Simulation summary

- Au4Si (space group I-42m), (110) face, 8.0 Å slab: PBEsol E_vac − EF 4.59 eV
- Hf2TaRu (space group P4/mmm), (110) surface, 11.3 Å film: HSE06 E_vac − EF 4.33 eV
- Hf3Mo2Pd (space group Cmmm), (010) face, 6.9 Å slab: PBEsol E_vac − EF 4.57 eV
- Ni2AuZn (space group I-4m2), (100) face, 7.5 Å slab: BLYP (remark: doubtful) E_vac − EF 4.29 eV
- Ti3MoC3 (space group Cmcm), (001) face, 6.4 Å slab: HSE12s E_vac − EF 4.11 eV
- MgV4GaC2 (space group P-6m2), (11-20) surface, 5.8 Å film: r2SCAN E_vac − EF 3.62 eV
- Ir7Rh2 (space group P-31m), (11-20) face, 9.4 Å slab: r2SCAN+D3(BJ)+SOC E_vac − EF 5.26 eV
- Rh5Cu (space group C2/m), (110) face, 6.8 Å slab: r2SCAN E_vac − EF 4.55 eV
- Ti3Cu2Al4 (space group C2/m), (001) face, 6.8 Å slab: optB88-vdW E_vac − EF 4.50 eV
- Sc4Pd5Ag (space group P4/mmm), (110) face, 9.3 Å slab: HSE06 E_vac − EF 3.78 eV
- HfZr2TiN4 (space group P4mm), (110) face, 6.7 Å slab: PBEsol E_vac − EF 2.36 eV
- AuSn3Sb (space group P21/c), (001) face, 11.9 Å slab: PBEsol+D3(BJ) E_vac − EF 4.15 eV
- Zr2Zn3 (space group Cmcm), (001) surface, 4.2 Å film: r2SCAN E_vac − EF 3.93 eV
- TiPtGe2 (space group Pmc21), (010) face, 6.4 Å slab: r2SCAN+rVV10 E_vac − EF 4.84 eV
- TiTa4W5 (space group P4/mmm), (110) face, 9.0 Å slab: r2SCAN E_vac − EF 4.87 eV
- MgHf4Zn5 (space group P4/mmm), (110) face, 9.1 Å slab: HSE06 E_vac − EF 4.17 eV